Task: estimate the HSE06 result for the (0 1 0) face of orthorhombic Ga2AlAsSb2 [Imm2] (8.6 Å film).
Answer: valence band maximum below the vacuum level 5.09 eV

Q: What does PBE+D3(BJ) give for a sheet of hexagonal K2Pb3C3O9F2 [P6_3/mmc] (1 layer)?
A: The valence band maximum below the vacuum level is 5.10 eV.